Computed values

DFT (r2SCAN) gives Ba₂Mg₃InGe₄ [No. 115] an avg. Bader vol. (Ba) of 28.1 Å³, an avg. Bader vol. (Mg) of 7.4 Å³, an avg. Bader vol. (In) of 26.2 Å³ and an avg. Bader vol. (Ge) of 36.8 Å³. DFT (r2SCAN) gives La3Pd2Cu9 [Immm] an avg. Bader vol. (La) of 20.9 Å³, an avg. Bader vol. (Pd) of 19.2 Å³ and an avg. Bader vol. (Cu) of 15.6 Å³. r2SCAN+U+rVV10 predicts that C₂H₂₀CuLi₂N₆O₂₂P₆ [No. 2] has an avg. Bader vol. (H) of 2.5 Å³. r2SCAN+rVV10 predicts that Cs₂FeTiS₄ [No. 70] has an avg. Bader vol. (Cs) of 38.4 Å³, an avg. Bader vol. (Fe) of 12.6 Å³, an avg. Bader vol. (Ti) of 10.1 Å³ and an avg. Bader vol. (S) of 35.0 Å³. DFT (r2SCAN) gives Sr₂LaAu₆ [No. 191] an avg. Bader vol. (Sr) of 18.5 Å³, an avg. Bader vol. (La) of 22.2 Å³ and an avg. Bader vol. (Au) of 27.6 Å³. r2SCAN+rVV10 gives La4PtPSe2 [P2/m] an avg. Bader vol. (La) of 22.7 Å³, an avg. Bader vol. (Pt) of 34.4 Å³, an avg. Bader vol. (P) of 32.1 Å³ and an avg. Bader vol. (Se) of 33.4 Å³. r2SCAN+U gives TlSrPuBr₆ [No. 163] an avg. Bader vol. (Tl) of 35.0 Å³, an avg. Bader vol. (Sr) of 19.9 Å³, an avg. Bader vol. (Pu) of 21.6 Å³ and an avg. Bader vol. (Br) of 44.7 Å³. DFT (r2SCAN) predicts that Ba4In3Ga [Pmm2] has an avg. Bader vol. (Ba) of 34.5 Å³, an avg. Bader vol. (In) of 46.7 Å³ and an avg. Bader vol. (Ga) of 42.3 Å³.